Q: What does RPBE//rev-vdW-DF2 give for SiH3 on the Si-terminated PtSi(011) surface (axes b < a < c) with a precoverage of 6.3 Cl per nm² (lateral cell area: 1.58 nm²) (remark: the same calculation in rev-vdW-DF2 missed its lab check on clean surfaces; the surface itself rearranges)?
A: The formation energy relative to SiH4(g) and H2(g) is 0.46 eV and the shift in adsorption energy vs. the clean surface (positive if weaker) is 1.05 eV.

Q: What does r2SCAN meta-GGA give for a single O2 molecule in an interstitial position in amorphous 2:1 Ga-Zn oxide (relative to O2 gas with EF at the conduction band minimum, for a void-adjacent site whose q = 0 configuration is triplet O2 with neither O metal-bound) (remark: a learned potential made the glass; not checked against measurements, and a related check on crystals missed; without dispersion; one site in one model)?
A: The energy of formation for charge state 0 is 0.43 eV, the energy of formation for charge state -1 is -0.18 eV and the energy of formation for charge state -2 is -1.22 eV.

Task: estimate the r2SCAN meta-GGA result for N-on-O substitutional defect near the amorphous HfO2/amorphous InGaZn4O7 heterointerface (6.5 Å into the amorphous InGaZn4O7 from interface 2, at a site bonded to 1 Ga + 1 In + 2 Zn, Fermi level at the VBM of amorphous InGaZn4O7, against N2 molecules and O2 molecules) (remark: one site in one model; includes a wider rearrangement of the stack; not converged with the cell's size; not checked against measurements).
Answer: formation energy for a defect charge of +2 3.08 eV and formation energy for a defect charge of +1 4.38 eV

Task: estimate the HSE06 hybrid DFT result for interstitial H near the interface of Si3N4 on GaN(1-100) (1.3 Å into the amorphous Si3N4 from interface 2, bonded to 1 N at charge +1, bonded to 1 Si at charge -1, Fermi level at the VBM of GaN, against H2 molecules) (remark: one site in one model; its depth differs with its charge; not checked against measurements).
Answer: formation energy for a defect charge of +1 -3.30 eV

Task: estimate the rev-vdW-DF2 result for CHCCHCC on Al/Co-terminated CoAl(110) in the presence of preadsorbed oxygen (4.4 × 10¹⁴ atoms/cm²) (lateral cell area: 0.91 nm²) (remark: this method missed its lab check on clean surfaces; the layer rearranges into a lower form than its reference).
Answer: formation energy relative to CH4(g) and H2(g) 6.46 eV and shift in adsorption energy vs. the clean surface (positive if weaker) 0.49 eV

Q: What does HSE06 hybrid DFT give for In on Al's site near the interface of amorphous Al2O3 on amorphous In3GaZn2O8 (2.0 Å into the amorphous Al2O3 from interface 2, at a site bonded to 4 O, Fermi level at the VBM of amorphous In3GaZn2O8, against tetragonal In and fcc Al) (remark: one site in one model; a hybrid's energy for a metal is a doubtful reference; not checked against measurements)?
A: The formation energy for a defect charge of 0 is 4.75 eV.

Task: estimate the RPBE//rev-vdW-DF2 result for CH2NCH on the Si-terminated IrSi(011) surface (axes b < a < c) with a precoverage of 7.6 Si per nm² (lateral cell area: 1.57 nm²) (remark: the same calculation in rev-vdW-DF2 missed its lab check on clean surfaces).
Answer: formation energy taking CH4(g), NH3(g) and H2(g) as reference states 2.59 eV and shift in adsorption energy vs. the clean surface (positive if weaker) -0.86 eV

Q: What does RPBE//rev-vdW-DF2 give for AlBrCl adsorbed on Al-terminated D023-ZrAl3(110) (remark: the same calculation in rev-vdW-DF2 missed its lab check)?
A: The formation energy ΔEf with respect to solid aluminum and gaseous HBr, HCl and H2 is -2.89 eV.

Task: estimate the HSE06 (relaxed in HSE06) result for an O vacancy holding one H in amorphous Sn-Zn oxide (Sn:Zn = 2:1) (mean over sites, Fermi level at the conduction band minimum, against ½O2 and ½H2) (remark: a learned potential made the glass; not checked against measurements).
Answer: energy of formation for charge state +1 2.77 eV

Task: estimate the r²SCAN+rVV10//rev-vdW-DF2 result for the cyclic adsorbate cyclo[CH2CHCHCHCHCHCHCH] on a Rh(100) slab (remark: the same calculation in rev-vdW-DF2 missed its lab check).
Answer: formation energy relative to CH4(g) and H2(g) 6.38 eV

Task: estimate the HISS result for In on Hf's site near the interface of amorphous HfO2 on amorphous InGa3Zn2O8 (0.6 Å into the amorphous HfO2 from interface 2, at a site bonded to 6 O, Fermi level at the VBM of amorphous InGa3Zn2O8, against tetragonal In and hcp Hf) (remark: one site in one model; a hybrid's energy for a metal is a doubtful reference; not checked against measurements).
Answer: formation energy for a defect charge of 0 7.98 eV and formation energy for a defect charge of -1 9.34 eV

Q: What does rev-vdW-DF2 give for CH3NC(CH3)NC adsorbed on Co(0001) (remark: this method missed its lab check)?
A: The formation energy taking CH4(g), NH3(g) and H2(g) as reference states is 4.30 eV.